Calculated properties

Formula & Space group & Case & Theory & Result \\
\hline
Al₄SiCN₄ & R3m & - & r2SCAN & net magnetic moment μ 0.00 Bohr magnetons per atom \\
ZrScP₂ & I4₁/amd & (001)-oriented surface & r2SCAN & γ_surf 0.83 J m⁻² \\
tetragonal scheelite BiVO4 & I41/a & - & HSE06 & computed min. direct gap 3.33 eV \\
Y₂CaSrF₁₀ & I4/mmm & - & r2SCAN+rVV10 & net magnetic moment μ 0.00 Bohr magnetons per atom \\